DFT results

[PBEsol+DMFT] orthorhombic Mo1 O8 W2 in Amm2, #38, W-site Nb (NbW) (7-fold site), 1 out of 6: maximum PM-phase persistent d-shell moment = 0.182 μB, largest instantaneous d-shell magnetic moment = 1.600 μB
[hybrid DFT (HSE06)] Ga3BAs4 in P1: computed largest spacing between adjacent energy levels near the Fermi level = 1.094 eV, computed energy gap between occupied and unoccupied states = 1.094 eV
[DFT (PBEsol)] SrNi2Mg3 in P6/mmm: mean atomic volume = 20.1 Å3/atom
[hybrid DFT (HSE06)] monoclinic Al3 As5 Ga3 Sb1 in Pm, #6, neutral vacant As site (VAs) (site 2 of 5), 24-site supercell, all Δμ = 0 relative to the elemental phases (remark: doubtful: it includes the strain energy of another functional's geometry): formation enthalpy = 3.56 eV
[LC-ωPBE+SOC] orthorhombic Pb1 Se1 Sn1 Te1 in Pmm2, #25: computed largest spacing between adjacent energy levels near the Fermi level = 2.748 eV, computed energy gap between occupied and unoccupied states = 2.748 eV
[TM] monoclinic Mo1 Se4 Ti1 in Cm, #8, neutral Se-on-Mo antisite (SeMo), 36-atom supercell: DOS within ~0.4 eV of EF = 0.473 states/eV per atom
[DFT (PBEsol)] tetragonal Ir4 Ru5 in I4/mmm, #139: DOS within ~0.2 eV of EF = 0.896 states/eV per atom, Voigt–Reuss–Hill shear modulus = 244.8 GPa, VRH-averaged elastic modulus E = 600.5 GPa, elastic constant C11 = 721.2 GPa, elastic constant C12 = 132.8 GPa, elastic constant C13 = 243.6 GPa
[DFT (PBEsol)] TiMn2Al in Fm-3m: unit cell dimension a = 5.878 angstrom, volumetric mass density = 6.041 g/cm^3, average nearest-neighbor distance ⟨dNN⟩ = 2.545 angstrom, Ti–neighbour distance averaged over the 8 closest atoms = 2.545 angstrom
[DFT (PBEsol)] orthorhombic Mo1 Ru12 W3 in Pmm2, #25, neutral vacant W site (VW) (site 3 of 3), 32-atom supercell: DOS within ~0.4 eV of EF = 0.990 states/eV per atom
[DFT (PBEsol)] monoclinic Cr2 K2 O7 in C2/c, #15, Cr-site W (WCr), 1 out of 8: substitution energy = -1.15 eV
[PBEsol+D3(BJ)] Ba1 Bi1 In3, (100) thin film, thickness ≈ 7 Å, Pb substituted for the outermost In: work function φ = 3.30 eV
[HISS] Ca2Rh3As in R-3m, neutral As-on-Rh antisite, 24-atom cell: DOS within ~0.4 eV of EF = 0.301 states/eV per atom
[r²SCAN+D3(BJ)] trigonal Mo3 S6 Se2 V1 in P3m1, #156: DOS within ~0.4 eV of EF = 0.125 states/eV per atom, spin polarization near the Fermi level = -41.18 %, highest spin magnetic moment among all atomic sites = 0.943 μB
[evGW0@PBEsol] AlB2P3 in Pmm2: computed largest spacing between adjacent energy levels near the Fermi level = 1.099 eV, computed energy gap between occupied and unoccupied states = 1.099 eV
[hybrid DFT (HSE06)] V3Cr2Ru in P4/mmm, (110) surface, 4.1 Å film: work function φ = 4.55 eV
[MS1] YScPd in Pnma: DOS within ~0.4 eV of EF = 1.054 states/eV per atom
[PET-OMat-S (machine-learned potential)] monoclinic Au4 Fe1 Mn1 Pd3 in Cm, #8: mean atomic volume = 16.1 Å3/atom
[WC] monoclinic Sb1 Sc3 Te2 in C2/c, #15: DOS within ~0.4 eV of EF = 0.669 states/eV per atom
[hybrid DFT (HSE06)] PtCu2, (001) film, about 11 Å thick: work function φ = 5.27 eV
[DFT (PBEsol)] orthorhombic In1 La1 Ni2 in Pmma, #51, In-site Cd (CdIn), 1 out of 8: DOS within ~0.4 eV of EF = 0.671 states/eV per atom
[DFT (PBEsol)] tetragonal Al1 La14 Sn1 in P4/mmm, #123: DOS within ~0.4 eV of EF = 1.295 states/eV per atom
[PET-MAD-S 1.6 (machine-learned potential)] Y3PtPd2Sn3 in P-62m: lowest optical-branch frequency at the BZ center (negative for an imaginary mode) = 84.57 1/cm
[optB88-vdW] rhombohedral As1 Ca1 La1 Se1 in R3m, #160: computed direct gap Eg,dir = 1.153 eV
[DFT (r2SCAN)] triclinic Cu1 Sn3 Sr3 in P-1, #2, neutral interstitial H (H_i), 28-site supercell, all Δμ = 0 relative to the elemental phases: formation enthalpy = 0.04 eV
[DFT (r2SCAN)] rhombohedral Cu3 Li1 in R-3m, #166: bulk modulus B0 = 108 GPa
[hybrid DFT (HSE06)] monoclinic B1 F5 Zn1 in C2/c, #15, Zn-site Ga (GaZn), 1 out of 4: unit cell dimension a = 7.176 angstrom, cell parameter along the b axis = 8.272 angstrom, c-axis lattice parameter = 7.218 angstrom, doped-site bond distance d_avg, averaged over the 2 nearest neighbours = 1.955 angstrom, change in average atomic volume = 3.640 %
[r²SCAN+D3(BJ)] Au1 In1 Te2, neutral vacant Au site (VAu) in a sheet, 32-atom supercell: net magnetic moment of the simulation cell (spin only) = 1 μB, highest spin magnetic moment among all atomic sites = 0.297 μB
[hybrid DFT (HSE06)] tetragonal Mg1 Ta1 Ti1 in P4/nmm, #129, (110)-oriented surface, d_slab = 6.9 Å: work function φ = 4.04 eV
[HSE12] trigonal Ba2 In1 Pt4 Sn1 in P-3m1, #164, (10-10)-oriented surface, d_slab = 4.0 Å: work function φ = 2.49 eV
[DFT (r2SCAN)] LiCoPO4 in C2/c, neutral O vacancy (3-fold site), 42-atom cell: max. displacement of host atoms = 0.193 angstrom
[BLYP] cubic F6 Ga1 Y1 in Fm-3m, #225, (001)-oriented surface, d_slab = 16.2 Å: electron affinity χ = 3.52 eV
[DFT (PBEsol)] trigonal C1 Mo1 W1 in P-3m1, #164: DOS within ~0.2 eV of EF = 0.478 states/eV per atom, Voigt–Reuss–Hill shear modulus = 155.7 GPa, VRH-averaged elastic modulus E = 399.9 GPa, elastic constant C11 = 522.0 GPa, elastic constant C12 = 158.2 GPa, elastic constant C13 = 226.1 GPa